Calculated properties

Task: estimate the transition-state theory on optB88-vdW//r²SCAN+rVV10 result for the reaction Hf(NMe2)4 → Hf(NMe2)3* + NMe2* (Hf(NMe2)4 = tetrakis(dimethylamido)hafnium) at a full inhibitor layer of benzaldehyde (bound by benzaldehyde → C7H5O* + ½ H2; 2.5 per nm²) on bare Ru(0001) (1.57 nm² cell, gas at 10 Pa) (remark: not checked against measurements; an unconfirmed saddle; the inhibitors move aside, over an unknown barrier; with estimated vibrations).
Answer: log10 of the rate constant of the reaction from the adsorbed state in s⁻¹ (250 °C) -10.7

Q: What does transition-state theory on optB88-vdW//r²SCAN+rVV10 give for the reaction HfCp2Me2 → Hf(C5H5)2Me* + Me* (HfCp2Me2 = bis(cyclopentadienyl)dimethylhafnium) at a full inhibitor layer of acetylacetone (enol) (bound by Hacac → C5H7O2* + ½ H2; 2.7 per nm²) on pristine W(110) (10 Pa gas pressure, 1.48 nm² cell) (remark: not checked against measurements; from a constrained structure, not a true saddle; the inhibitors move aside, over an unknown barrier; with estimated vibrations)?
A: The log10 of the rate constant of the reaction from the adsorbed state in s⁻¹ (250 °C) is -11.5.

Q: What does transition-state theory on ωB97M-V//r²SCAN+rVV10 give for the reaction Mo(CO)6 → MoC6O6(NH2)* (in which the surface's Si-N bond parts, with what it took from the surface in brackets) at a full inhibitor layer of pivalic acid (bound by tBuCOOH + NH2* → C5H9O2* + NH3; 3.4 per nm²) on amorphous Si3N4 with 4.3 NH2 and 4.3 NH per nm² (1.16 nm² cell, gas at 10 Pa) (remark: not checked against measurements; from a constrained structure, not a true saddle; its edge-sharing tetrahedra may be unusually reactive; one patch of a glass that a learned potential made; the slab has a lower form; with estimated vibrations)?
A: The log10 of the rate constant of the reaction from the adsorbed state in s⁻¹ (250 °C) is -36.5.

Q: What does transition-state theory on rev-vdW-DF2//r²SCAN+rVV10 give for the reaction O-[C5H13O2Si]* + HfCl4 → O-HfCl3* + [C5H13O2Si]Cl at a full inhibitor layer of trimethoxy(propyl)silane (bound by Si(nPr)(OMe)3 + H* → SiC5H13O2* + CH4O; 2.8 per nm²), less one molecule per cell, on amorphous SiO2 with 4.1 OH per nm² (1.45 nm² cell, gas at 10 Pa) (remark: not checked against measurements; an unconfirmed saddle; one patch of a glass that a learned potential made; the slab has a lower form; with estimated vibrations)?
A: The log10 of the rate constant of the reaction from the adsorbed state in s⁻¹ (250 °C) is -7.4.

Task: estimate the transition-state theory on HSE06-D3(BJ)//r²SCAN+rVV10 result for the reaction O-H* + MoCl5 → O-MoCl4* + HCl at a full inhibitor layer of methanesulfonic acid (bound by MeSO3H + OH* → CH3SO3* + H2O; 3.6 per nm²) on OH-terminated amorphous Al2O3 (7.2 OH nm⁻²) (10 Pa gas pressure, 1.11 nm² cell) (remark: not checked against measurements; a surface atom is drawn up, over an unknown barrier; an unconfirmed saddle; one patch of a glass that a learned potential made; other bonds change too; the slab has a lower form; with estimated vibrations).
Answer: log10 of the rate constant of the reaction from the adsorbed state in s⁻¹ (400 °C) -2.2

Q: What does transition-state theory on ωB97M-V//r²SCAN+rVV10 give for the reaction HfCl4 → HfCl3* + Cl* at a full inhibitor layer of aniline (bound by aniline + OH* → C6H6N* + H2O; 4.2 per nm²) on amorphous HfO2 with 6.7 OH per nm² (1.19 nm² cell, gas at 10 Pa) (remark: not checked against measurements; an unconfirmed saddle; one patch of a glass that a learned potential made; other bonds change too; with estimated vibrations)?
A: The log10 of the rate constant of the reaction from the adsorbed state in s⁻¹ (250 °C) is -4.4.

Q: What does transition-state theory on HSE06-D3(BJ)//r²SCAN+rVV10 give for the reaction Hacac → acac* + H* (by O-H scission; Hacac = acetylacetone (enol)) on OH-terminated amorphous Ta2O5 (4.7 OH nm⁻²) (10 Pa gas pressure, 1.27 nm² cell) (remark: r2SCAN+rVV10 missed its lab check on sticking probabilities; one patch of a glass that a learned potential made; the slab has a lower form; with estimated vibrations)?
A: The log10 of the rate constant of the reaction from the adsorbed state in s⁻¹ (250 °C) is 9.4.

Task: estimate the transition-state theory on rev-vdW-DF2//r²SCAN+rVV10 result for the reaction GaCl3 → GaCl2* + Cl* at a full inhibitor layer of aniline (bound by aniline → C6H6N* + ½ H2; 2.6 per nm²), less one molecule per cell, on pristine Mo(110) (10 Pa gas pressure, 1.54 nm² cell) (remark: not checked against measurements; from a constrained structure, not a true saddle; the top may be a constrained point on the way into the layer; with estimated vibrations).
Answer: log10 of the rate constant of the reaction from the adsorbed state in s⁻¹ (250 °C) 1.5

Task: estimate the transition-state theory on HSE06-D3(BJ)//r²SCAN+rVV10 result for the reaction [C6H5N]H* + Ru(EtCp)2 → [C6H5N]Ru(EtCp)* + EtCpH (Ru(EtCp)2 = bis(ethylcyclopentadienyl)ruthenium) at a full inhibitor layer of aniline (bound by aniline + OH* → C6H6N* + H2O; 2.3 per nm²), less one molecule per cell, on hydroxylated monoclinic ZrO2(-111), with 4.5 bridging OH per nm² (1.33 nm² cell, gas at 10 Pa) (remark: not checked against measurements; with estimated vibrations).
Answer: log10 of the rate constant of the reaction from the adsorbed state in s⁻¹ (250 °C) -18.5